Computed values

cesium rubidium calcium antimonide CsRbCa₂Sb₂ in #99 by r²SCAN → static dielectric constant 10.5
scandium tantalum oxide ScTaO₄ in #88 by r2SCAN+D3(BJ)-ATM → static dielectric constant 47.5
hafnium titanium oxide HfTi₂O₆ in #162 by r²SCAN (remark: doubtful: two programs disagree under PBEsol) → static dielectric constant 71.6
AcZn₂PN₄ in #121 by r²SCAN → static dielectric constant 16.2